Calculations on a sheet of Sn3TeSSe4 with DFT (PBEsol) (remark: doubtful) yield an electron affinity of 5.2 eV.

Calculations on the Al_Ta defect in TaSi2C3 [P3m1] (1 in 4) with DFT (PBEsol) yield a lattice constant a of 3.147 Å, a lattice constant c of 7.981 Å, a mean distance from the doped site to its 4 nearest neighbours of 2.009 Å and a change in volume per atom of -1.471 %.

With DFT (PBEsol), we obtain for the N_S defect in FeIn2S4 [I41/amd] (1 in 16) a density of states within about 0.4 eV of the Fermi level of 0.369 states/eV per atom, a spin polarisation near the Fermi level of -76.58 % and a net spin moment of the cell of 17 μB.

Calculations on Ga5Al2Sb7 [Imm2] with HSE06 hybrid DFT yield a calculated widest gap near the Fermi level of 1.162 eV and a calculated gap between filled and empty levels of 1.162 eV.

With DFT-LDA, we obtain for a (100)-oriented surface of Al3PAs2 [I-4m2] (3.9 Å film) an ionization energy of 5.9 eV.

With DFT-LDA, we obtain for B3P2N [Cmc21] an electron effective mass of 0.37 electron masses.

With DFT (PBE), we obtain for the (010) surface of In4NPAs2 [Cm] (10.3 Å film) a calculated band gap of 0.5 eV.

With r2SCAN meta-GGA, we obtain for the Pt_Os defect in A15 Mo3Os [Pm-3n] (1 in 8) a density of states within about 0.4 eV of the Fermi level of 0.940 states/eV per atom.

With DFT (PBEsol), we obtain for the (110) surface of TiVGe2Si2 [F222] (4.1 Å film) a density of states within about 0.2 eV of the Fermi level of 0.521 states/eV per atom.

Calculations on a (001)-oriented surface of NiFe [C2/m] (12.8 Å film) with r2SCAN meta-GGA (remark: doubtful: it includes the strain energy of another functional's geometry) yield a surface energy of 2.5 J/m².

With r2SCAN+D3(BJ), we obtain for CdMgZn2Se4 [P-42m] an electron effective mass of 0.14 electron masses.

Calculations on the (010) surface of Nb2WMo [Cmm2] (6.9 Å film) with DFT (PBEsol) yield a calculated band gap of 0.0 eV.

With PBE+D3(BJ), we obtain for a sheet of Ga3SeS2 [C2/m] (1 layer) a mean distance to the nearest neighbour of 2.382 Å, a height between the outermost atoms of 4.945 Å, a lattice constant a of 3.676 Å and a lattice constant b of 19.06 Å.

With PBE0@PBE, we obtain for a (010)-oriented surface of Si2P2O [Cmc21] (9.5 Å film) an ionization energy of 6.0 eV.

Calculations on a (11-20)-oriented surface of InAlAsBi [R3m] (20.1 Å film) with DFT (PBE) yield an ionization energy of 4.5 eV.

With PET-OMAD-S (machine-learned potential), we obtain for V2HfTa2C5 [Immm] a bulk modulus of 280 GPa.

With DFT (PBEsol), we obtain for TaSbO4F2 [I-42m] a density of 5.648 g/cm³, a mean distance to the nearest neighbour of 1.936 Å, a lattice constant a of 5.576 Å, a lattice constant c of 15.31 Å, a mean distance from Ta to its 6 nearest neighbours of 1.948 Å and a mean distance from Sb to its 6 nearest neighbours of 1.956 Å.

Calculations on a (11-20)-oriented surface of Ga2Al3As5 [R3m] (6.1 Å film) with DFT-LDA yield an electron affinity of 5.0 eV.

With DFT (PBEsol), we obtain for a (100) film of Pt2Ni3 (about 8 Å thick ({211} on the underlying cubic axes), with Au for the outermost Pt) a density of states within about 0.2 eV of the Fermi level of 1.612 states/eV per atom, a spin polarisation near the Fermi level of -75.11 % and a largest spin moment on one atom of 0.810 μB.

Calculations on the V_Ge⁰ defect (site 3 of 6) in SnGe3 [P3m1] (32-atom cell, Sn-rich) with PW91 (remark: doubtful: it includes the strain energy of another functional's geometry) yield a formation energy of 0.5 eV.

Calculations on Ta2CSe [P-6m2] with SevenNet-0 (machine-learned potential) yield a volume of 15 Å³ per atom.

Calculations on SnGeC2 [P21/m] with PET-OMat-S (machine-learned potential) yield an energy of mixing from GeC and SnC in the R-3m structure of 38.73 meV/atom.

With PET-MAD-S 1.6 (machine-learned potential), we obtain for the (11-20) surface of Al2CS [R-3m] (6.4 Å film) a surface energy of 1.6 J/m².

Calculations on a (001)-oriented surface of GeSiN2O [P21] (9.6 Å film) with DFT (PBEsol) yield an electron affinity of 3.8 eV.